Q: What does MACE-MPA-0 (machine-learned potential) give for NdMgPO (R-3m)?
A: The lowest optical phonon at the zone centre (negative if imaginary) is 85.60 cm⁻¹.

Task: estimate the PBEsol result for CdZnS2 (P3m1) ((0001) in-plane biaxial strain of +1%).
Answer: strain normal to the (0001) plane -0.739 %

Q: What does PBEsol give for Ni6Cu2SnPb11 (Pm)?
A: The formation energy is 0.10 eV/atom.

Task: estimate the r2SCAN result for Tl2Al2Se3S (Pm).
Answer: onset of strong absorption (10 per μm) 3.068 eV, reflectance at 589 nm 20.07 %, refractive index at 589 nm 2.623, extinction coefficient at 589 nm 0.000 and extinction coefficient at 193 nm 1.656

Q: What does BLYP give for Ru3Ir3Co (Cm) (ferromagnetic alignment)?
A: The density of states within about 0.4 eV of the Fermi level is 1.191 states/eV per atom, the spin polarisation near the Fermi level is -9.58 % and the largest spin moment on one atom is 1.658 μB.

Task: estimate the HSE03 result for Ag3Cd (Pm-3m).
Answer: volume 18.5 Å³/atom

Task: estimate the rVV10 result for C8H2F4O4 (C2/m).
Answer: formation energy -0.89 eV/atom

Q: What does r2SCAN give for ZnHfSe3 (R-3) (at p = 6 GPa)?
A: The lattice constant a is 6.476 Å, the lattice constant c is 17.58 Å, the density is 7.500 g/cm³, the mean distance to the nearest neighbour is 2.511 Å and the mean distance from the Se site to its 4 nearest neighbours is 2.605 Å.

Q: What does HSE06 give for RbPbAs (P63mc)?
A: The computed band gap is 0.63 eV.

Task: estimate the r2SCAN result for Cd4PbTe5 (R-3m) (at 3 GPa).
Answer: change in volume -5.092 %

Task: estimate the r2SCAN result for B3Al5As3Bi5 (R3m).
Answer: volume 24.6 Å³/atom

Q: What does PET-OMat-S (machine-learned potential) give for Ba5Mg (C2/m)?
A: The shear modulus (Hill average) is 5.91 GPa, the Young's modulus (Hill average) is 14.44 GPa, the Poisson's ratio (Hill average) is 0.221, the longitudinal speed of sound in a polycrystal is 2.180 km/s, the transverse speed of sound in a polycrystal is 1.305 km/s and the elastic Debye temperature is 111.9 K.